Simulation summary

Task: estimate the r2SCAN meta-GGA result for TiCu5Zn4 in P4/mmm.
Answer: electrons per atom (filled shells, Ti 3d) 3.0, band centre from the Fermi level (filled shells, Ti 3d) -1.63 eV, electrons per atom (filled shells, Cu 3d) 9.8, band centre from the Fermi level (filled shells, Cu 3d) -3.39 eV, electrons per atom (filled shells, Zn 3d) 10 and band centre from the Fermi level (filled shells, Zn 3d) -7.71 eV

Q: What does r2SCAN shifted to the HSE06 gap give for Cu2S4SiSr in #23?
A: The refractive index at long wavelengths is 2.41, the electronic permittivity is 5.81, the refractive index at 589 nm is 2.56, the birefringence at long wavelengths is 0.096, the birefringence at 589 nm is 0.088 and the onset of direct absorption at 1 per μm is 2.80 eV.

Task: estimate the r2SCAN meta-GGA result for Al9CaNi2 in #141.
Answer: permittivity at 633 nm (ε1) -12 and permittivity at 633 nm (ε2) 28

Task: estimate the r2SCAN meta-GGA result for FeAl in P4/mmm.
Answer: mean Bader basin volume (Fe) 17.5 Å³ and mean Bader basin volume (Al) 7.8 Å³

Task: estimate the r2SCAN+U+rVV10 result for Tl2AgCuBr6 in P21/c.
Answer: electrons per atom (filled shells, Tl 6s) 2.0, band centre from the Fermi level (filled shells, Tl 6s) -3.74 eV, electrons per atom (filled shells, Tl 6p) 0.8, electrons per atom (filled shells, Ag 4d) 9.6, band centre from the Fermi level (filled shells, Ag 4d) -3.79 eV and electrons per atom (filled shells, Cu 3d) 9.6

Q: What does r2SCAN meta-GGA give for BaHf2N3 in #71?
A: The elastic constant (C11) is 216 GPa, the elastic constant (C12) is 110 GPa, the elastic constant (C13) is 113 GPa, the elastic constant (C22) is 331 GPa, the elastic constant (C23) is 102 GPa and the elastic constant (C33) is 288 GPa.

Task: estimate the r2SCAN shifted to the HSE06 gap result for RbTlUO4 in I4mm.
Answer: refractive index at long wavelengths 1.99, electronic permittivity 3.97, refractive index at 589 nm 2.04, birefringence at long wavelengths 0.033, birefringence at 589 nm 0.020 and Abbe number 26

Q: What does r2SCAN meta-GGA give for Ni6Sn2Si in P-62m?
A: The plasma frequency is 3.33 eV, the rms Fermi velocity is 4.64 ×10⁵ m/s, the resistivity times mean free path is 20.8 ×10⁻¹⁶ Ω m², the lowest plasma frequency is 3.12 eV, the highest plasma frequency is 3.73 eV and the resistivity times mean free path along best axis is 16.3 ×10⁻¹⁶ Ω m².

Q: What does r2SCAN meta-GGA give for O12Rb4SrU3 in #229?
A: The formation energy is -3.04 eV per atom.

Task: estimate the r2SCAN+rVV10 result for MnRb2SSe2 in #2.
Answer: energy above hull 113 meV/atom, cohesive energy 3.32 eV/atom and density 3.68 g/cm³

Task: estimate the r2SCAN meta-GGA result for C14 Laves phase Ag2K.
Answer: electrons per atom (filled shells, K 3p) 6.0, band centre from the Fermi level (filled shells, K 3p) -15.33 eV, electrons per atom (filled shells, Ag 4d) 9.9 and band centre from the Fermi level (filled shells, Ag 4d) -4.79 eV

Q: What does r2SCAN meta-GGA give for Au3Cu3Pd in #148?
A: The interband ε2 (3 eV) is 8.9 and the interband ε2 (5 eV) is 5.0.